{"compound": "bixbyite In2O3", "space_group": "Ia-3", "system": "Fe on In's site, on the In site with 6 O neighbours at a mean 2.19 Å, net spin 4 μB at charge +1 and 5 μB at charge 0", "method": "HSE06", "remark": "such values missed their lab check", "emission linewidth at 0 K for electron capture by the +1 charge state [eV]": 0.56}
{"compound": "bare Mo(110)", "system": "reaction butanal → C4H7O* + H* (by C-H scission), 1.12 nm² cell", "method": "r2SCAN+rVV10", "d_TS(C–H) of the bond cleaved in the reaction [angstrom]": 1.58, "lower limit of the transition-state imaginary frequency [1/cm]": 970, "ZPE(TS) − ZPE(separated reactants) [eV]": -0.17}